a CoPd(11-20) slab (space group P-6m2) (film thickness 8.0 Å) was studied in DFT (r2SCAN), where its work function equals 4.54 eV. Within DFT (r2SCAN), a HfNiSi2(100) slab (space group Pmn2_1) (film thickness 7.7 Å) is found to have a work function of 4.16 eV. A (110)-cut slab of Mo (~9 Å thick) was studied in DFT (PBEsol), where its work function equals 4.71 eV. Within DFT (LDA), a sheet of 1T-TiSe2 (space group P-3m1) (1 layer) is found to have a work function of 5.58 eV. Within DFT (PBEsol), the (11-20) surface of AlV (space group P-6m2) (8.2 Å film) is found to have a work function of 4.01 eV. Within DFT (PBE), a Nb2C(10-10) slab (space group P-3m1) (film thickness 10.9 Å) is found to have a work function of 3.25 eV. Within revPBE, a marcasite-type CuSe2(100) slab (film thickness 12.7 Å) is found to have a work function of 4.79 eV. Within DFT (PBE), the (10-10) surface of Na2AgSn (space group P63/mmc) (12.6 Å film) is found to have a work function of 3.05 eV. Within DFT (r2SCAN), a TiMo2(010) slab (space group Fmmm) (film thickness 6.9 Å) is found to have a work function of 4.69 eV. Within DFT (PBEsol), the (010) surface of lautite (CuAsS) (space group Pnma) (7.5 Å film) is found to have a work function of 5.05 eV. a Ti3SeS2(010) slab (space group Cm) (film thickness 4.9 Å) was studied in RPBE, where its work function equals 3.54 eV. a C14 ZrAl2(10-10) slab (film thickness 4.6 Å) was studied in MS2, where its work function equals 3.84 eV. Within DFT (LDA), a GaSb(100) slab (space group I-4m2) (film thickness 8.2 Å) is found to have a work function of 4.64 eV. Experiment gives GaSb (F-43m) a work function of 4 eV (single crystal, (100) face, p-type). Within DFT (PBE), a SnSb(100) slab (space group I-4m2) (film thickness 6.1 Å) is found to have a work function of 3.88 eV. Within rev-vdW-DF2, the (110) surface of PdAu (space group Pm-3m) (6.8 Å film) is found to have a work function of 5.61 eV. a TaZrCu(100) slab (space group I4mm) (film thickness 5.8 Å) was studied in r²SCAN+SOC, where its work function equals 4.10 eV. a ZrTi2N3(10-10) slab (space group P-3m1) (film thickness 8.0 Å) was studied in DFT (PBEsol), where its work function equals 4.04 eV. a Hf4N3(100) slab (space group I4/mmm) (film thickness 11.3 Å) was studied in DFT (PBE), where its work function equals 2.88 eV. Within DFT (PBEsol), the (001) surface of rock-salt HfC (space group Fm-3m) (9.2 Å film) is found to have a work function of 4.07 eV. When HfC (Fm-3m) is measured, the work function is 3.4 eV. Within DFT (PBEsol), a (11-20)-cut slab of Bi (≈14 Å thick, Bi → Sn substitution at the outermost Bi sites) is found to have a work function of 3.99 eV. A 2D slab of 1T-PtSe2 (space group P-3m1) (N = 3 layers) was studied in DFT (LDA), where its work function equals 4.95 eV. Within DFT (LDA), a 2D slab of TiSSe (space group P3m1) (N = 2 layers) (remark: doubtful) is found to have a work function of 5.78 eV. Within DFT (LDA), the (11-20) surface of ThPd2H2 (space group P6/mmm) (9.2 Å film) is found to have a work function of 4.22 eV. Within DFT (PBE), a HfTi2C3(10-10) slab (space group P-3m1) (film thickness 10.9 Å) is found to have a work function of 3.97 eV. Within DFT (PBEsol), a hcp Ni(0001) slab (space group P6_3/mmc) (film thickness 6.0 Å) is found to have a work function of 5.25 eV. When Ni (Fm-3m) is measured, the work function is 5.04 eV. a NiPt(11-20) slab (space group P-6m2) (film thickness 6.8 Å) was studied in vdW-DF-cx, where its work function equals 4.87 eV. a NbSi2C3(11-20) slab (space group P3m1) (film thickness 4.7 Å) was studied in DFT (r2SCAN), where its work function equals 4.39 eV. A sheet of YCI (space group C2/m) (1 layer) was studied in optB88-vdW, where its work function equals 4.42 eV. a PdPb2(101) slab (space group I4/mcm) (film thickness 11.3 Å) was studied in DFT (LDA), where its work function equals 4.13 eV. The (001) surface of Cu3Al (space group Pmmn) (9.1 Å film) was studied in DFT (LDA), where its work function equals 4.66 eV. Within DFT (LDA), a NiCu5(100) slab (space group C2/m) (film thickness 8.2 Å) is found to have a work function of 5.19 eV. Within r²SCAN+rVV10, a Rh(311) slab (film thickness 4.6 Å) is found to have a work function of 5.17 eV. In experiments on Rh (Fm-3m), the work function is 4.98 eV (thermionic).